Calculated properties

When the etch step (*O)3SiF + HF(g) → (*O)2SiF2 + *OH (HF breaking the Si-O back bond) on a-SiO2 with 4.1 OH/nm² (initial first coordination shell of one Si: F at 1.58 Å and O at 1.60, 1.61, 1.63 Å, in-plane cell area 1.45 nm²) is calculated with transition-state theory on rev-vdW-DF2//r2SCAN+rVV10 (remark: r2SCAN+rVV10 missed its lab check on barriers; one patch of a glass that a learned potential made; one site of one small amorphous model; the reference surface relaxed to a lower form; the surface is metastable, as it has a lower form), the log10 of the rate constant of crossing the barrier in s⁻¹ (from the adsorbed state, 25 °C) is -8.4, the log10 of the rate constant of crossing the barrier in s⁻¹ (from the adsorbed state, 250 °C) is 0.6 and the log10 of the rate constant of crossing the barrier in s⁻¹ (from the adsorbed state, 600 °C) is 5.5.